We ran r²SCAN+U on Co₂K₃O₆Pa (C2/m) and found that its net magnetization is 0.50 Bohr magnetons per atom.
We ran r2SCAN on ClCs₂F₅Tc (I4mm) and found that its net magnetization is 0.00 Bohr magnetons per atom.
We ran r2SCAN on Cu₂EuS₄Si (I4̄2m) and found that its net magnetization is 0.88 Bohr magnetons per atom.
We ran r²SCAN+U on Fe₂InO₄ (Cm) and found that its net magnetization is 0.00 Bohr magnetons per atom.